Computed values

YSc5Al4 (P4/mmm) was studied in r²SCAN, where its mean atomic volume equals 21.2 Å³ per atom.
Ti4Ta2Nb2W (P-1) was studied in r²SCAN, where its mean atomic volume equals 17.3 Å³ per atom.
GdYbAgS3 (C2/m) was studied in r²SCAN, where its mean atomic volume equals 21.9 Å³ per atom.
orthorhombic Zr3Fe4Sn4 (Pnma) was studied in r²SCAN, where its mean atomic volume equals 18.1 Å³ per atom.